CoIr3Sb4P4 (space group #1) was studied in LDA (remark: doubtful: it includes the strain energy of another functional's geometry), where its excess enthalpy over a mechanical mixture of P21/c IrSbP and P21/c CoSbP equals 16.47 meV/atom.